Q: What does GGA-PBEsol give for cubic BaHfAl4 in F-43m, cubic (-1% equibiaxial strain in (111))?
A: The density of states within about 0.2 eV of the Fermi level is 0.724 states/eV per atom.

Q: What does GGA-PBEsol give for monoclinic NbTi2Si2Ge in P2/m, monoclinic (+1.5% equibiaxial strain in (001))?
A: The density of states within about 0.2 eV of the Fermi level is 0.579 states/eV per atom, the energy relative to the unstrained cell is 4.376 meV/atom and the mean in-plane stress, positive in tension is 3.254 GPa.

Task: estimate the TPSS result for WAg in Cmmm (remark: doubtful: it relaxed to a cell whose proportions differ from the given one's by over 8%).
Answer: density of states within about 0.2 eV of the Fermi level 0.708 states/eV per atom and mean Fermi velocity 5.432 10⁵ m/s

Q: What does vdW-DF-C09 give for monoclinic InNbP2Br2 in P2/m, monoclinic (remark: doubtful)?
A: The density of states within about 0.2 eV of the Fermi level is 0.502 states/eV per atom.

Q: What does GGA-PBEsol give for cubic CeMg in Pm-3m, cubic (under uniaxial strain of +1.6% in the [001] direction) (remark: doubtful)?
A: The density of states within about 0.2 eV of the Fermi level is 3.882 states/eV per atom.

Q: What does GGA-PBEsol give for orthorhombic NiCoPt2 in Cmmm, orthorhombic (+2% equibiaxial strain in (010))?
A: The density of states within about 0.2 eV of the Fermi level is 1.293 states/eV per atom, the mean Fermi velocity is 2.888 10⁵ m/s, the spin polarisation near the Fermi level is -60.61 %, the largest spin moment on one atom is 1.907 μB, the energy relative to the unstrained cell is 10.08 meV/atom and the mean in-plane stress, positive in tension is 5.989 GPa.

Task: estimate the GGA-PBEsol result for orthorhombic PtNiSi2 in Pmc21, orthorhombic (same cell size and shape as PtPdSi2).
Answer: density of states within about 0.2 eV of the Fermi level 0.292 states/eV per atom

Q: What does GGA-PBE give for cubic Nb3As in Pm-3n, cubic (+1.12% shear, axes [001] and [110]) (remark: doubtful)?
A: The density of states within about 0.2 eV of the Fermi level is 0.465 states/eV per atom.

Q: What does GGA-PBEsol give for rock-salt silver fluoride in Fm-3m, cubic (remark: doubtful)?
A: The density of states within about 0.2 eV of the Fermi level is 0.240 states/eV per atom.

Q: What does GGA-PBEsol give for orthorhombic TaWMo2P4 in Amm2, orthorhombic (-1% equibiaxial strain in (001))?
A: The density of states within about 0.2 eV of the Fermi level is 0.460 states/eV per atom, the energy relative to the unstrained cell is 4.435 meV/atom and the mean in-plane stress, positive in tension is -4.748 GPa.

Q: What does r²SCAN give for orthorhombic FeCoPdNi in Pmmm, orthorhombic (+3.6% shear, axes [001] and [100])?
A: The density of states within about 0.2 eV of the Fermi level is 0.442 states/eV per atom, the mean Fermi velocity is 4.742 10⁵ m/s, the spin polarisation near the Fermi level is -39.25 % and the largest spin moment on one atom is 3.113 μB.

Task: estimate the GGA-PBE result for orthorhombic TaTi3Si4 in Pmmm, orthorhombic (+3% equibiaxial strain in (001)).
Answer: density of states within about 0.2 eV of the Fermi level 0.619 states/eV per atom

Task: estimate the GGA-PBE result for orthorhombic Ti3Al5 in Pmmm, orthorhombic (+3% equibiaxial strain in (010)).
Answer: density of states within about 0.2 eV of the Fermi level 0.658 states/eV per atom

Task: estimate the optB88-vdW result for cubic TiNbSi2 in Fm-3m, cubic.
Answer: density of states within about 0.2 eV of the Fermi level 1.086 states/eV per atom and mean Fermi velocity 3.247 10⁵ m/s

Task: estimate the r²SCAN+rVV10 result for TaSnTe4 in P2/m.
Answer: density of states within about 0.2 eV of the Fermi level 0.366 states/eV per atom

Q: What does r²SCAN give for δ-tungsten mononitride (+3% biaxial strain parallel to (0001), zero out-of-plane strain)?
A: The density of states within about 0.2 eV of the Fermi level is 0.543 states/eV per atom and the mean Fermi velocity is 6.664 10⁵ m/s.

Q: What does GGA-PBE give for Ba2NbZrO6 in P4/mmm (+4.5% shear strain between [110] and [001])?
A: The density of states within about 0.2 eV of the Fermi level is 0.234 states/eV per atom, the energy relative to the unstrained cell is 7.346 meV/atom and the shear stress is 3.570 GPa.

Task: estimate the GGA-PBE result for tetragonal W2CoNi in P4/mmm, tetragonal (remark: not the ground state).
Answer: density of states within about 0.2 eV of the Fermi level 1.184 states/eV per atom, spin polarisation near the Fermi level 1.03 % and largest spin moment on one atom 0.501 μB

Task: estimate the TPSS result for monoclinic W3Pt2Si4 in C2/m, monoclinic.
Answer: density of states within about 0.2 eV of the Fermi level 0.493 states/eV per atom

Task: estimate the WC result for tetragonal TiNbRu2 in P4/mmm, tetragonal (+2% biaxial strain parallel to (001), zero out-of-plane strain).
Answer: density of states within about 0.2 eV of the Fermi level 0.957 states/eV per atom and mean Fermi velocity 3.272 10⁵ m/s

Q: What does vdW-DF give for A15 Zr3Hg?
A: The density of states within about 0.2 eV of the Fermi level is 0.697 states/eV per atom.

Q: What does GGA-PBEsol give for tetragonal Co2ZrSi2 in I4/mmm, tetragonal?
A: The density of states within about 0.2 eV of the Fermi level is 0.527 states/eV per atom.

Task: estimate the GGA-PBEsol result for orthorhombic Pb2SnTiS6 in Pmm2, orthorhombic.
Answer: density of states within about 0.2 eV of the Fermi level 0.115 states/eV per atom

Q: What does PBE+D3 give for trigonal AuCdSn2 in P-3m1, trigonal (+3% equibiaxial strain in (10-10))?
A: The density of states within about 0.2 eV of the Fermi level is 0.370 states/eV per atom.

Q: What does r²SCAN give for VZn2Al in P4/mmm (-2% biaxial strain in the (100) plane)?
A: The density of states within about 0.2 eV of the Fermi level is 0.298 states/eV per atom and the mean Fermi velocity is 4.953 10⁵ m/s.

Task: estimate the PBE+D3(BJ) result for hexagonal HfSTe in P-6m2, hexagonal.
Answer: density of states within about 0.2 eV of the Fermi level 0.515 states/eV per atom

Task: estimate the r²SCAN result for tetragonal ThOs2Si2 in I4/mmm, tetragonal (ε = +3% along [001], all other strain components zero).
Answer: density of states within about 0.2 eV of the Fermi level 0.517 states/eV per atom, energy relative to the unstrained cell 13.05 meV/atom and uniaxial stress, positive in tension 7.500 GPa

Q: What does GGA-PBEsol give for orthorhombic VWN2 in Amm2, orthorhombic (under uniaxial strain of -1.5% in the [001] direction)?
A: The density of states within about 0.2 eV of the Fermi level is 0.469 states/eV per atom, the energy relative to the unstrained cell is 4.391 meV/atom and the uniaxial stress, positive in tension is -9.838 GPa.

Q: What does r²SCAN give for HfTi3Al2C2 in P3m1?
A: The density of states within about 0.2 eV of the Fermi level is 0.330 states/eV per atom.

Q: What does GGA-PBEsol give for cubic Nb3Pb in Pm-3m, cubic (remark: doubtful: the k-mesh, or the interpolation on it, may be too coarse)?
A: The density of states within about 0.2 eV of the Fermi level is 0.972 states/eV per atom and the mean Fermi velocity is 3.385 10⁵ m/s.

Q: What does MS2 give for orthorhombic Zr2TiNbC2Si2 in Pmm2, orthorhombic (+1.6% equibiaxial strain in (010))?
A: The density of states within about 0.2 eV of the Fermi level is 0.521 states/eV per atom.

Task: estimate the GGA-PBE result for trigonal CoCuIn3 in P3m1, trigonal.
Answer: density of states within about 0.2 eV of the Fermi level 0.416 states/eV per atom, shear modulus (Hill average) 41.62 GPa, Young's modulus (Hill average) 107.6 GPa, elastic constant C11 134.0 GPa, elastic constant C12 70.76 GPa and elastic constant C13 46.69 GPa